{"formula": "methylated a-SiO2 (SiOCH model) with 2.8 Si-CH3 and 1.4 OH per nm²", "case": "reaction [C2H3O2]* + Ru(tmm)(CO)3 → [C2H3O2]Ru(tmm)(CO)2* + CO (Ru(tmm)(CO)3 = tricarbonyl(trimethylenemethane)ruthenium) at a full inhibitor layer of acetic acid (bound by AcOH + OH* → C2H3O2* + H2O; 0.7 per nm²), A = 1.45 nm², P = 10 Pa", "xc": "transition-state theory on rev-vdW-DF2//r²SCAN+rVV10", "remark": "not checked against measurements; an unconfirmed saddle; one patch of a glass that a learned potential made; the slab may have a lower form; with estimated vibrations", "log10(r_net / s⁻¹) per site at 150 °C, competing reactions neglected": -20.2, "log10(r_net / s⁻¹) per site at 250 °C, competing reactions neglected": -16.4, "log10(r_net / s⁻¹) per site at 350 °C, competing reactions neglected": -13.9}
{"formula": "bare W(110)", "case": "reaction Hf(NMe2)4 → Hf(NMe2)3* + NMe2* (Hf(NMe2)4 = tetrakis(dimethylamido)hafnium) at a full inhibitor layer of butylphosphonic acid (bound by BuPO3H2 → PC4H10O3* + ½ H2; 5.4 per nm²), 1.48 nm² cell, gas at 10 Pa", "xc": "transition-state theory on rev-vdW-DF2//r²SCAN+rVV10", "remark": "not checked against measurements; a structure isn't fully relaxed; a surface atom is drawn up, over an unknown barrier; from a constrained structure, not a true saddle; its electronic state is in doubt; the final products' energy is unknown; the inhibitors move aside, over an unknown barrier; with estimated vibrations", "log10(r_net / s⁻¹) per site at 150 °C, competing reactions neglected": -140.7, "log10(r_net / s⁻¹) per site at 250 °C, competing reactions neglected": -115.1, "log10(r_net / s⁻¹) per site at 350 °C, competing reactions neglected": -97.8}
{"formula": "bare Ru(0001)", "case": "reaction Mo(PhEt)2 → C16H19Mo* + H* (by C-H scission; Mo(PhEt)2 = bis(ethylbenzene)molybdenum), 1.01 nm² cell, gas at 10 Pa", "xc": "transition-state theory on optB88-vdW//r²SCAN+rVV10", "remark": "r2SCAN+rVV10 missed its lab check on sticking probabilities; a structure isn't fully relaxed; crowded by its periodic images; the adsorbed molecule has a nearly broken bond", "log10(r_net / s⁻¹) per site at 150 °C, competing reactions neglected": 4.2, "log10(r_net / s⁻¹) per site at 250 °C, competing reactions neglected": 4.1, "log10(r_net / s⁻¹) per site at 350 °C, competing reactions neglected": 4.1, "log10(r_net / s⁻¹) per site at 450 °C, competing reactions neglected": 4.0}
{"formula": "amorphous Si3N4 with surface densities of 4.3 NH2 and 4.3 NH per nm²", "case": "reaction [C5H7O2]* + MoCp2H2 → H* + [C5H7O2]MoH(C5H5)2 (MoCp2H2 = bis(cyclopentadienyl)dihydridomolybdenum) at a full inhibitor layer of acetylacetone (enol) (bound by Hacac + NH2* → C5H7O2* + NH3; 3.4 per nm²), A = 1.16 nm², P = 10 Pa", "xc": "transition-state theory on optB88-vdW//r²SCAN+rVV10", "remark": "not checked against measurements; a structure isn't fully relaxed; from a constrained structure, not a true saddle; its edge-sharing tetrahedra may be unusually reactive; one patch of a glass that a learned potential made; the final products' energy is unknown; the slab has a lower form; with estimated vibrations", "log10(r_net / s⁻¹) per site at 150 °C, competing reactions neglected": -66.6, "log10(r_net / s⁻¹) per site at 250 °C, competing reactions neglected": -54.2, "log10(r_net / s⁻¹) per site at 350 °C, competing reactions neglected": -45.8}
{"formula": "non-crystalline Al2O3 with 7.2 surface OH groups per square nanometer", "case": "reaction [C6H13S]* + MoO2Cl2 → Cl* + [C6H13S]MoO2Cl at a full inhibitor layer of hexanethiol (bound by HexSH + OH* → C6H13S* + H2O; 4.5 per nm²), A = 1.11 nm², P = 10 Pa", "xc": "transition-state theory on optB88-vdW//r²SCAN+rVV10", "remark": "not checked against measurements; from a constrained structure, not a true saddle; one patch of a glass that a learned potential made; the separated products may be too high; the slab has a lower form; with estimated vibrations", "log10(r_net / s⁻¹) per site at 250 °C, competing reactions neglected": 0.2, "log10(r_net / s⁻¹) per site at 400 °C, competing reactions neglected": 0.1, "log10(r_net / s⁻¹) per site at 550 °C, competing reactions neglected": 0.1}
{"formula": "bare TiN(100) surface", "case": "reaction HfCl4 → HfCl3* + Cl* at a full inhibitor layer of ethanol (bound by EtOH → C2H5O* + ½ H2; 6.7 per nm²), A = 1.78 nm², P = 10 Pa", "xc": "transition-state theory on rev-vdW-DF2//r²SCAN+rVV10", "remark": "not checked against measurements; from a constrained structure, not a true saddle; the top may be a constrained point on the way into the layer; with estimated vibrations", "log10(r_net / s⁻¹) per site at 150 °C, competing reactions neglected": -14.7, "log10(r_net / s⁻¹) per site at 250 °C, competing reactions neglected": -11.9, "log10(r_net / s⁻¹) per site at 350 °C, competing reactions neglected": -10.7}
{"formula": "Cu (111), bare", "case": "reaction [C2H3O2]* + MoCl5 → Cl* + [C2H3O2]MoCl4* at a full inhibitor layer of acetic acid (bound by AcOH → C2H3O2* + ½ H2; 6.7 per nm²), A = 1.48 nm², P = 10 Pa", "xc": "transition-state theory on r²SCAN+rVV10", "remark": "not checked against measurements; a higher saddle may lie on the way; an unconfirmed saddle; the adsorbed precursor is ionized, so this holds only at about one per cell; the product can fall back, so it assumes a further step that takes 1 s; with estimated vibrations", "log10(r_net / s⁻¹) per site at 250 °C, competing reactions neglected": -2.6, "log10(r_net / s⁻¹) per site at 400 °C, competing reactions neglected": -5.0, "log10(r_net / s⁻¹) per site at 550 °C, competing reactions neglected": -6.5}
{"formula": "non-crystalline HfO2 with 6.7 surface OH groups per square nanometer", "case": "reaction O-[C8H11O2Si]* + Hf(NMe2)4 → O-Hf(NMe2)3* + [C8H11O2Si]NMe2* (Hf(NMe2)4 = tetrakis(dimethylamido)hafnium) at a full inhibitor layer of trimethoxy(phenyl)silane (bound by SiPh(OMe)3 + H* → SiC8H11O2* + CH4O; 2.5 per nm²), less one molecule per cell,, A = 1.19 nm², P = 10 Pa", "xc": "transition-state theory on HSE06-D3(BJ)//r²SCAN+rVV10", "remark": "not checked against measurements; an unconfirmed saddle; one patch of a glass that a learned potential made; the product can fall back, so it assumes a further step that takes 1 s; the reference layer relaxed to a lower form; with estimated vibrations", "log10(r_net / s⁻¹) per site at 150 °C, competing reactions neglected": -25.0, "log10(r_net / s⁻¹) per site at 250 °C, competing reactions neglected": -24.2, "log10(r_net / s⁻¹) per site at 350 °C, competing reactions neglected": -23.7}